compound	system	method	remark	nuclear quadrupole coupling constant C_Q of ¹⁷O [MHz]
amorphous InGaZnO4 (a-InGaZnO4)	O atom (bonded to 2 In, 1 Ga and 1 Zn; 3.37 Å from the defect) at interstitial H (charge +1; as a hydroxyl; nearest metals In at 2.5 Å, In at 2.7 Å, Ga at 2.7 Å, Ga at 2.9 Å and In at 3.1 Å)	HSE06 on r2SCAN geometries	such values missed their lab check; a learned potential made the glass; the sign means little, as η is near 1	1.15